1. α-quartz SiO2(10-10) with 7.6 vicinal silanols per nm², etch step (*O)3Si(OH) + HF(g) → (*O)3SiF + H2O(g) (HF replacing OH), 1.31 nm² slab model: transition-state theory on r2SCAN+rVV10 (remark: this method missed its lab check on barriers) log10 of the rate of crossing the barrier in s⁻¹ (from the gas at 1 Torr, per free site, 250 °C) -2.8, log10 of the rate of crossing the barrier in s⁻¹ (from the gas at 1 Torr, per free site, 600 °C) -0.8, log10 of the rate constant of crossing the barrier in s⁻¹ (from the adsorbed state, 25 °C) -7.0, log10 of the rate constant of crossing the barrier in s⁻¹ (from the adsorbed state, 250 °C) 1.3, log10 of the rate constant of crossing the barrier in s⁻¹ (from the adsorbed state, 600 °C) 5.8
2. Si(001)-(2×1):H with one Sn atom in the nearest like top-layer position not directly bonded to the reaction site, which is itself not part of the H coverage, reaction Si2H6(g) → SiH3* + SiH3* (dissociative adsorption) at the two atoms of one dimer (bare Si and bare Si), lateral cell area of 2.36 nm²: transition-state theory on RPBE//r2SCAN+rVV10 (remark: r2SCAN+rVV10 missed its lab check on barriers) log10 of the rate of crossing the barrier in s⁻¹ (from the gas at 1 Torr, per free site, 400 °C) -3.3, log10 of the rate of crossing the barrier in s⁻¹ (from the gas at 1 Torr, per free site, 600 °C) -2.0, log10 of the rate of crossing the barrier in s⁻¹ (from the gas at 1 Torr, per free site, 800 °C) -1.2, log10 of the rate of crossing the barrier in s⁻¹ (from the gas at 1 Torr, per free site, 1000 °C) -0.5
3. Si(001)-(2×1):H with one Sb atom in the nearest like top-layer position not directly bonded to the reaction site, which is itself not part of the H coverage, reaction Si2H6(g) → SiH3* + SiH3* (dissociative adsorption) at the two atoms of one dimer (bare Si and bare Si), Sb without H, 2.36 nm² supercell: transition-state theory on RPBE//r2SCAN+rVV10 (remark: r2SCAN+rVV10 missed its lab check on barriers) log10 of the rate of crossing the barrier in s⁻¹ (from the gas at 1 Torr, per free site, 400 °C) -3.0, log10 of the rate of crossing the barrier in s⁻¹ (from the gas at 1 Torr, per free site, 600 °C) -1.8, log10 of the rate of crossing the barrier in s⁻¹ (from the gas at 1 Torr, per free site, 800 °C) -0.9, log10 of the rate of crossing the barrier in s⁻¹ (from the gas at 1 Torr, per free site, 1000 °C) -0.4
4. H-terminated Ge(001)-(2×1), reaction Si3H8(g) + H* → SiH3* + Si2H6(g) (exchange with a surface group; the molecule's Si atom gives one of its own H atoms to the leaving group, and takes the surface's) at a surface Ge atom, lateral cell area of 2.56 nm²: transition-state theory on r2SCAN+rVV10 (remark: not checked against measurements; a higher saddle may lie on the way) log10 of the rate of crossing the barrier in s⁻¹ (from the gas at 1 Torr, per free site, 300 °C) -11.8, log10 of the rate of crossing the barrier in s⁻¹ (from the gas at 1 Torr, per free site, 400 °C) -9.9, log10 of the rate of crossing the barrier in s⁻¹ (from the gas at 1 Torr, per free site, 500 °C) -8.4, log10 of the rate constant of crossing the barrier in s⁻¹ (from the adsorbed state, 300 °C) -3.4, log10 of the rate constant of crossing the barrier in s⁻¹ (from the adsorbed state, 400 °C) -1.0, log10 of the rate constant of crossing the barrier in s⁻¹ (from the adsorbed state, 500 °C) 0.8
5. F-covered amorphous Al₂O₃ (7.2 F atoms/nm²), ligand transfer F* + SiCl3(CH3) → Cl* + SiFCl2(CH3), which hands Cl to a top Al atom (originally bonded to 2 O and 2 F), A = 1.11 nm² per surface cell: transition-state theory on RPBE//r2SCAN+rVV10 (remark: r2SCAN+rVV10 missed its lab check on barriers; one patch of a glass that a learned potential made; the barrier may be largely the molecule's release from another site; the surface is metastable, as it has a lower form) log10 of the rate of crossing the barrier in s⁻¹ (from the gas at 1 Torr, per free site, 150 °C) -10.4, log10 of the rate of crossing the barrier in s⁻¹ (from the gas at 1 Torr, per free site, 250 °C) -8.4, log10 of the rate of crossing the barrier in s⁻¹ (from the gas at 1 Torr, per free site, 350 °C) -7.0
6. Si(100)(2×1)-H, one H atop each dimer atom, etch step (*Si)2(*SiH)SiH + CF2(g) → (*Si)2SiH-CF2-*SiH (CF2 inserting into the Si-Si dimer bond), A = 1.18 nm² per surface cell: transition-state theory on HSE06-D3(BJ)//r2SCAN+rVV10 with a ωB97M-V cluster correction (remark: r2SCAN+rVV10 missed its lab check on barriers) log10 of the rate of crossing the barrier in s⁻¹ (from the gas at 1 Torr, per free site, 25 °C) -11.7, log10 of the rate of crossing the barrier in s⁻¹ (from the gas at 1 Torr, per free site, 250 °C) -6.1, log10 of the rate of crossing the barrier in s⁻¹ (from the gas at 1 Torr, per free site, 600 °C) -2.9, log10 of the rate constant of crossing the barrier in s⁻¹ (from the adsorbed state, 25 °C) -3.5
7. Si0.5Ge0.5(100)-(2×1), with one Cl on each dimer atom, etch step (*GeCl)(*Si)2SiCl + HCl(g) → (*Si)2SiCl2 + *GeHCl (HCl breaking the Si-Ge dimer bond), at the Si that starts bonded to Cl at 2.05, Si at 2.34, Si at 2.36 and Ge at 2.47 Å, whose 2.47 Å bond breaks, 1.22 nm² cell: transition-state theory on rev-vdW-DF2//r2SCAN+rVV10 (remark: r2SCAN+rVV10 missed its lab check on barriers; one random arrangement of the alloy) log10 of the rate of crossing the barrier in s⁻¹ (from the gas at 1 Torr, per free site, 25 °C) -19.8, log10 of the rate of crossing the barrier in s⁻¹ (from the gas at 1 Torr, per free site, 250 °C) -10.0, log10 of the rate of crossing the barrier in s⁻¹ (from the gas at 1 Torr, per free site, 600 °C) -4.7, log10 of the rate constant of crossing the barrier in s⁻¹ (from the adsorbed state, 25 °C) -13.0
8. β-phase ZrF₄(100), ligand transfer F* + TiCl4 → Cl* + TiFCl3, which hands Cl to a top Zr atom (originally bonded to 6 F), A = 1.54 nm² per surface cell: transition-state theory on RPBE//r2SCAN+rVV10 (remark: r2SCAN+rVV10 missed its lab check on barriers; a higher saddle may lie on the way; a lower path may exist; the products lie above the transition state; the saddle may be that of another motion) log10 of the rate of crossing the barrier in s⁻¹ (from the gas at 1 Torr, per free site, 150 °C) -13.3, log10 of the rate of crossing the barrier in s⁻¹ (from the gas at 1 Torr, per free site, 250 °C) -10.8, log10 of the rate of crossing the barrier in s⁻¹ (from the gas at 1 Torr, per free site, 350 °C) -9.0
9. clean anatase TiO₂(101), etch step *TiF + HF(g) → *TiF-F + H (on 1 O) (HF splitting its H-F bond; once the site has reacted with 1 HF), A = 1.16 nm² per surface cell: transition-state theory on RPBE//r2SCAN+rVV10 (remark: not checked against measurements) log10 of the rate of crossing the barrier in s⁻¹ (from the gas at 1 Torr, per free site, 250 °C) -1.6, log10 of the rate of crossing the barrier in s⁻¹ (from the gas at 1 Torr, per free site, 600 °C) 0.0, log10 of the rate constant of crossing the barrier in s⁻¹ (from the adsorbed state, 25 °C) 2.9, log10 of the rate constant of crossing the barrier in s⁻¹ (from the adsorbed state, 250 °C) 7.3
10. m-HfO₂(-111) fluorinated to 18.3 F per nm², ligand transfer F* + In(CH3)3 → CH3* + InF(CH3)2, which hands CH3 to a top Hf atom (originally bonded to 5 F and 3 O), A = 1.31 nm² per surface cell: transition-state theory on r2SCAN+rVV10 (remark: this method missed its lab check on barriers; a barrierless path may exist; a lower path may exist; the products lie above the transition state; the starting site has a lower form; the surface is metastable, as it has a lower form) log10 of the rate of crossing the barrier in s⁻¹ (from the gas at 1 Torr, per free site, 150 °C) 0.4, log10 of the rate of crossing the barrier in s⁻¹ (from the gas at 1 Torr, per free site, 250 °C) 0.2, log10 of the rate of crossing the barrier in s⁻¹ (from the gas at 1 Torr, per free site, 350 °C) 0.1, log10 of the rate constant of crossing the barrier in s⁻¹ (from the adsorbed state, 150 °C) 5.3, log10 of the rate constant of crossing the barrier in s⁻¹ (from the adsorbed state, 250 °C) 6.4, log10 of the rate constant of crossing the barrier in s⁻¹ (from the adsorbed state, 350 °C) 7.2
11. β-Si₃N₄(0001) with 6.0 surface NH₂ and 6.0 surface NH species per square nanometre, reaction N-SiH2I* + NH3 → N-SiH2(NH2)* + HI (co-reactant's ligand exchange; following N-H* + SiH2I2 → N-SiH2I* + HI; the grafted Si is bonded to one NH of the surface), lateral cell area of 1.50 nm²: transition-state theory on ωB97M-V//r2SCAN+rVV10 (remark: r2SCAN+rVV10 missed its lab check on barriers; the products lie above the transition state) log10 of the rate of crossing the barrier in s⁻¹ (from the gas at 1 Torr, per free site, 100 °C) -0.5, log10 of the rate of crossing the barrier in s⁻¹ (from the gas at 1 Torr, per free site, 200 °C) 0.0, log10 of the rate of crossing the barrier in s⁻¹ (from the gas at 1 Torr, per free site, 300 °C) 0.4, log10 of the rate of crossing the barrier in s⁻¹ (from the gas at 1 Torr, per free site, 400 °C) 0.6, log10 of the rate constant of crossing the barrier in s⁻¹ (from the adsorbed state, 100 °C) 5.5, log10 of the rate constant of crossing the barrier in s⁻¹ (from the adsorbed state, 200 °C) 6.7
12. rutile SnO₂(110), hydroxylated with 4.7 terminal OH/nm² and 4.7 bridging OH/nm², reaction O-InMe2* + H2O → O-InMe(OH)* + CH4 (co-reactant's ligand exchange; following O-H* + InMe3 → O-InMe2* + CH4; the grafted In is bonded to one O and one OH of the surface), lateral cell area of 1.29 nm²: transition-state theory on ωB97M-V//r2SCAN+rVV10 (remark: r2SCAN+rVV10 missed its lab check on barriers; a lower path may exist; sensitive to the slab's thickness) log10 of the rate of crossing the barrier in s⁻¹ (from the gas at 1 Torr, per free site, 100 °C) -3.9, log10 of the rate of crossing the barrier in s⁻¹ (from the gas at 1 Torr, per free site, 200 °C) -2.6, log10 of the rate of crossing the barrier in s⁻¹ (from the gas at 1 Torr, per free site, 300 °C) -1.6, log10 of the rate of crossing the barrier in s⁻¹ (from the gas at 1 Torr, per free site, 400 °C) -1.0, log10 of the rate constant of crossing the barrier in s⁻¹ (from the adsorbed state, 100 °C) -1.5, log10 of the rate constant of crossing the barrier in s⁻¹ (from the adsorbed state, 200 °C) 1.6
13. clean Si₀.₇₅Ge₀.₂₅(001)-(2×1), reaction PH3(g) → PH2* + H* (dissociative adsorption) at the two atoms of one dimer (bare Si and bare Si), lateral cell area of 2.41 nm²: transition-state theory on RPBE//r2SCAN+rVV10 (remark: r2SCAN+rVV10 missed its lab check on barriers; one random arrangement of the alloy) log10 of the rate of crossing the barrier in s⁻¹ (from the gas at 1 Torr, per free site, 400 °C) 1.8, log10 of the rate of crossing the barrier in s⁻¹ (from the gas at 1 Torr, per free site, 600 °C) 1.9, log10 of the rate of crossing the barrier in s⁻¹ (from the gas at 1 Torr, per free site, 800 °C) 2.1, log10 of the rate of crossing the barrier in s⁻¹ (from the gas at 1 Torr, per free site, 1000 °C) 2.2, log10 of the rate constant of crossing the barrier in s⁻¹ (from the adsorbed state, 400 °C) 7.1, log10 of the rate constant of crossing the barrier in s⁻¹ (from the adsorbed state, 600 °C) 8.4
14. α-AlF₃(01-12) with one extra AlF₃ formula unit, ligand transfer F* + Al(CH3)3 → CH3* + AlF(CH3)2, which hands CH3 to the added Al atom (originally bonded to 5 F), A = 1.92 nm² per surface cell: transition-state theory on rev-vdW-DF2//r2SCAN+rVV10 (remark: r2SCAN+rVV10 missed its lab check on barriers; a higher saddle may lie on the way; much of the barrier may be the way back from a partly reacted state; the barrier may be largely the molecule's release from another site; the products lie above the transition state) log10 of the rate of crossing the barrier in s⁻¹ (from the gas at 1 Torr, per free site, 350 °C) 1.3, log10 of the rate constant of crossing the barrier in s⁻¹ (from the adsorbed state, 150 °C) -1.7, log10 of the rate constant of crossing the barrier in s⁻¹ (from the adsorbed state, 250 °C) 1.4, log10 of the rate constant of crossing the barrier in s⁻¹ (from the adsorbed state, 350 °C) 3.5
15. otherwise clean GaN(10-10), reaction Al(CH3)3(g) + NH2* → NH(Al(CH3)2)* + CH4(g) (exchange with a surface group; the two bonds swap partners) at a surface Ga atom, a neighbouring N bears H, 1.32 nm² cell: transition-state theory on RPBE//r2SCAN+rVV10 (remark: not checked against measurements) log10 of the rate of crossing the barrier in s⁻¹ (from the gas at 1 Torr, per free site, 700 °C) -3.1, log10 of the rate of crossing the barrier in s⁻¹ (from the gas at 1 Torr, per free site, 900 °C) -2.6, log10 of the rate of crossing the barrier in s⁻¹ (from the gas at 1 Torr, per free site, 1100 °C) -2.2, log10 of the rate constant of crossing the barrier in s⁻¹ (from the adsorbed state, 700 °C) 5.8, log10 of the rate constant of crossing the barrier in s⁻¹ (from the adsorbed state, 900 °C) 7.2, log10 of the rate constant of crossing the barrier in s⁻¹ (from the adsorbed state, 1100 °C) 8.2
16. AlN(10-10), with one NH2 on each top Al and one H on each top N, reaction NH2* + H2S → SH* + NH3 (surface group's replacement), 0.93 nm² cell: transition-state theory on r2SCAN+rVV10 (remark: not checked against measurements) log10 of the rate of crossing the barrier in s⁻¹ (from the gas at 1 Torr, per free site, 100 °C) -8.9, log10 of the rate of crossing the barrier in s⁻¹ (from the gas at 1 Torr, per free site, 200 °C) -6.7, log10 of the rate of crossing the barrier in s⁻¹ (from the gas at 1 Torr, per free site, 300 °C) -5.2, log10 of the rate of crossing the barrier in s⁻¹ (from the gas at 1 Torr, per free site, 400 °C) -4.2, log10 of the rate constant of crossing the barrier in s⁻¹ (from an intermediate, 100 °C) -3.3, log10 of the rate constant of crossing the barrier in s⁻¹ (from an intermediate, 200 °C) 0.0
17. (0001) surface of GaN, hydrogen-terminated away from the reaction site, reaction NH3(g) + CH3* → NH2* + CH4(g) (exchange with a surface group; the molecule's H atom bonds to the surface group's C atom, and the rest of the molecule stays on the surface) at a surface In atom next to Ga, 0.75 ML H coverage, H on an adjacent Ga, 1.05 nm² surface cell: transition-state theory on HSE06-D3(BJ)//r2SCAN+rVV10 (remark: not checked against measurements) log10 of the rate of crossing the barrier in s⁻¹ (from the gas at 1 Torr, per free site, 700 °C) 3.6, log10 of the rate of crossing the barrier in s⁻¹ (from the gas at 1 Torr, per free site, 900 °C) 3.3, log10 of the rate of crossing the barrier in s⁻¹ (from the gas at 1 Torr, per free site, 1100 °C) 3.2, log10 of the rate constant of crossing the barrier in s⁻¹ (from the adsorbed state, 700 °C) 5.6, log10 of the rate constant of crossing the barrier in s⁻¹ (from the adsorbed state, 900 °C) 6.8, log10 of the rate constant of crossing the barrier in s⁻¹ (from the adsorbed state, 1100 °C) 7.7
18. 4H-SiC(000-1), with one F on each top C atom, etch step F2(g) → F (near the surface, with no covalent bond to it) + F (on its neighbour Si), with the surface's C-Si parted (the first reaction of F2 near the C-Si back bond of (*Si)3CF), A = 0.98 nm² per surface cell: transition-state theory on HSE06-D3(BJ)//r2SCAN+rVV10 (remark: r2SCAN+rVV10 missed its lab check on barriers; another bond may react more easily; on the hexagonally stacked one of this polytype's two terraces) log10 of the rate of crossing the barrier in s⁻¹ (from the gas at 1 Torr, per free site, 25 °C) -28.4, log10 of the rate of crossing the barrier in s⁻¹ (from the gas at 1 Torr, per free site, 250 °C) -15.1, log10 of the rate of crossing the barrier in s⁻¹ (from the gas at 1 Torr, per free site, 600 °C) -7.9